First-principles data

rock-salt CsH (Fm-3m, no. 225) was studied in PBEsol, where its B<sub>0</sub> equals 10 GPa. As measured, it has a bulk modulus of 8 GPa (NaCl structure). trigonal GaInAsSb (P3m1, no. 156) (under biaxial strain of +1.5% in the (0001) plane, other dimensions fixed) was studied in PBE, where its average nearest-neighbor distance equals 2.655 Å, its shortest bond length from Sb to its first coordination sphere equals 2.694 Å and its longest center-to-vertex distance in the Sb coordination polyhedron equals 2.887 Å. tetragonal LuSH (P4/nmm, no. 129) was studied in r2SCAN+rVV10, where its C13 equals 62.33 GPa, its C33 equals 141.9 GPa, its C44 equals 65.82 GPa, its ν (Hill average) equals 0.229, its polycrystalline longitudinal sound velocity equals 4.861 km/s and its transverse wave speed c<sub>T</sub> in a polycrystalline solid equals 2.881 km/s. Within PBEsol, trigonal ScYAlN<sub>3</sub> (scandium yttrium aluminum nitride) (P3m1, no. 156) is found to have a formation energy of -1.63 eV per atom.